Computed values

Q: What does RPBE//r²SCAN+rVV10 give for the reaction H(surface) + 1/2 Br2(g) → Br(surface) + 1/2 H2(g) on H-terminated Si(111) (one H per top Si atom) with 5.2 H per nm² replaced by Br (1.15 nm² cell) (remark: r2SCAN+rVV10 missed its lab check on metals)?
A: The mean reaction energy (from zero up to this coverage) is -1.04 eV.

Task: estimate the r²SCAN+rVV10 result for one H2 molecule on free-standing monolayer h-BN with a triangular nine-atom hole (six B and three N) whose 9 rim atoms each carry one H (remark: r2SCAN+rVV10 missed its lab check on the few such cases measured).
Answer: adsorption energy (in its physisorption well, negative if bound) -0.073 eV